DFT results

| Compound | Space group | System | Theory | Remark | Result |
|---|---|---|---|---|---|
| sulphur (S) | No. 154 | +1.5% uniaxial strain along [1-100] | PBE+D3(BJ) | - | lowest q = 0 optical phonon frequency ν_opt (minus sign if imaginary) 131.6 1/cm |
| Ga2AlN3 | Immm | +1% uniaxial strain along [001], other dimensions held | optB88-vdW | - | electron effective mass 0.28 mₑ |
| Ir2NiRuAl4 | Cmmm | - | GGA-PBE | - | average DOS within approximately ±0.2 eV of the Fermi level 0.304 states/eV per atom |
| SiSn | No. 186 | +0.5% biaxial strain in the (0001) plane | GGA-PBE | - | strain energy per atom 0.582 meV/atom |
| MgNiH2 | P4/mmm | +3% biaxial strain in the (001) plane, other dimensions held | GGA-PBEsol | doubtful | strain energy per atom 13.18 meV/atom; mean in-plane normal stress in the tension-positive convention 8.428 GPa |
| SrHfSi3O9 | No. 188 | on the lattice of BaHfSi3O9 | r²SCAN | - | calculated E_gap 5.1 eV |
| SnSi2C3 | No. 186 | - | GGA-PBEsol | without LO-TO splitting | top zone-centre optical mode 909 1/cm |
| Ga5PAs4 | No. 160 | -1% biaxial strain in the (0001) plane | r²SCAN+D3(BJ) | - | electron effective mass 0.06 mₑ |
| SiGe3 | No. 115 | -3% biaxial strain in the (001) plane | GFN1-xTB (tight binding) | - | calculated E_gap 0.0 eV |
| Mo-Ti-Al compound MoTi2Al | No. 225 | - | GGA-PBEsol | - | heat of formation -0.3 eV per atom |
| rhombohedral molybdenum disulphide | - | -3% biaxial strain in the (0001) plane | PBE+D3(BJ) | - | strain energy per atom 29.65 meV/atom; mean in-plane normal stress in the tension-positive convention -9.427 GPa |
| tungsten titanium oxide (WTiO4) | No. 65 | - | CHGNet 0.3.0 (machine-learned potential) | doubtful: it relaxed to a cell whose proportions differ from the given one's by over 8% | lowest q = 0 optical phonon frequency ν_opt (minus sign if imaginary) -186.6 1/cm |